Simulation summary

formula; case; functional; remark; result
aqueous reaction H3PO4 + C6H10O3Si2 (SMILES O[Si](O)(O[SiH3])c1ccccc1) → C6H9O6PSi (SMILES O=P(O)(O)O[Si](O)(O)c1ccccc1) + SiH3(OH); undissociated molecules at 1 mol/L in pure water, no explicit solvent; ωB97M-V/SMD//B3LYP-D4; checked against only a few measurements; "reaction free energy at 25 °C 8.2 kJ/mol; change in electronic energy on reaction 2.3 kJ/mol"
reaction of H3PO4 with Hf(OH)3(NHHfF3) in water to give P(O)(OH)2(OHfF3) and Hf(OH)3(NH2); undissociated molecules at 1 mol/L in pure water, no explicit solvent; PBE0-D3(BJ)/SMD//B3LYP-D4; checked against only a few measurements; reaction free energy at 25 °C -63.0 kJ/mol
the aqueous reaction HF + SiF3(SiH(SiH3)2) → SiF4 + SiH2(SiH3)2; undissociated molecules at 1 mol/L in pure water, no explicit solvent; LC-ωPBE-D3(BJ)/SMD//B3LYP-D4; "checked against only a few measurements; the continuum hydrates HF too weakly"; reaction free energy at 25 °C -107.3 kJ/mol
aqueous reaction H2O2 + Si(OH)3(Si(OH)3) → H2O + Si(OH)3(OSi(OH)3); undissociated molecules at 1 mol/L in pure water, no explicit solvent; LC-ωPBE-D3(BJ)/SMD//B3LYP-D4; checked against only a few measurements; reaction free energy at 25 °C -577.4 kJ/mol
the aqueous reaction HF + Ga(OH)2(OGaCl2(H2O))(H2O) → GaFCl2(H2O) + Ga(OH)3(H2O); undissociated molecules at 1 mol/L in pure water, no explicit solvent; PBE0-D3(BJ)/SMD//B3LYP-D4; "checked against only a few measurements; the continuum hydrates HF too weakly"; reaction free energy at 25 °C 11.5 kJ/mol
reaction of H2O with SiH2(OH)(SiH3) in water to give SiH(OH)2(SiH3) and H2; undissociated molecules at 1 mol/L in pure water, no explicit solvent; ωB97M-V/SMD//B3LYP-D4; checked against only a few measurements; "reaction free energy at 25 °C -78.4 kJ/mol; change in electronic energy on reaction -66.6 kJ/mol"
reaction of HOCl with SiH(OH)2(SiH3) in water to give HCl and Si(OH)3(SiH3); undissociated molecules at 1 mol/L in pure water, no explicit solvent; LC-ωPBE-D3(BJ)/SMD//B3LYP-D4; checked against only a few measurements; reaction free energy at 25 °C -368.0 kJ/mol
reaction of Br2 with AlCl2(PH2)(H2O) in water to give PH2Br and AlBrCl2(H2O); undissociated molecules at 1 mol/L in pure water, no explicit solvent; ωB97M-V/SMD//B3LYP-D4; checked against only a few measurements; "reaction free energy at 25 °C -231.1 kJ/mol; change in electronic energy on reaction -230.7 kJ/mol"
reaction of HOCl with SiH(OH)3 in water to give HCl and Si(OH)4; undissociated molecules at 1 mol/L in pure water, no explicit solvent; PBE0-D3(BJ)/SMD//B3LYP-D4; checked against only a few measurements; reaction free energy at 25 °C -356.6 kJ/mol
reaction of HCl with Ti(OH)3(NHTiF3) in water to give TiF3Cl and Ti(OH)3(NH2); undissociated molecules at 1 mol/L in pure water, no explicit solvent; ωB97M-V/SMD//B3LYP-D4; checked against only a few measurements; "reaction free energy at 25 °C -82.1 kJ/mol; change in electronic energy on reaction -93.2 kJ/mol"
reaction of SiHF2(SiH3) with HOCl in water to give HCl and SiF2(OH)(SiH3); undissociated molecules at 1 mol/L in pure water, no explicit solvent; ωB97M-V/C-PCM//B3LYP-D4; checked against only a few measurements; reaction free energy at 25 °C -370.8 kJ/mol
the aqueous reaction HF + SiF3(SiF3) → SiHF3 + SiF4; undissociated molecules at 1 mol/L in pure water, no explicit solvent; LC-ωPBE-D3(BJ)/SMD//B3LYP-D4; "checked against only a few measurements; the continuum hydrates HF too weakly"; reaction free energy at 25 °C -150.9 kJ/mol
reaction of HBr with Al(OH)2(NH2)(H2O) in water to give NH3 and AlBr(OH)2(H2O); undissociated molecules at 1 mol/L in pure water, no explicit solvent; r2SCAN-D4/SMD//B3LYP-D4; checked against only a few measurements; reaction free energy at 25 °C -9.6 kJ/mol
aqueous-phase reaction H2O2 + Si(OH)3(Si(GeH3)3) -> H2O + Si(OH)3(OSi(GeH3)3); undissociated molecules at 1 mol/L in pure water, no explicit solvent; r2SCAN-D4/SMD//B3LYP-D4; checked against only a few measurements; reaction free energy at 25 °C -505.1 kJ/mol
aqueous reaction H3PO4 + Si(OH)3(OSc(OH)2(H2O)) → Sc(OH)2(OP(O)(OH)2)(H2O) + Si(OH)4; undissociated molecules at 1 mol/L in pure water, no explicit solvent; r2SCAN-D4/SMD//B3LYP-D4; checked against only a few measurements; reaction free energy at 25 °C -41.5 kJ/mol
formation of Si(OH)3(OC(O)(CH3)) and SiH3(NHSiH3) from Si(OH)3(N(SiH3)2) and CH3COOH in water; undissociated molecules at 1 mol/L in pure water, no explicit solvent; LC-ωPBE-D3(BJ)/SMD//B3LYP-D4; checked against only a few measurements; reaction free energy at 25 °C -10.2 kJ/mol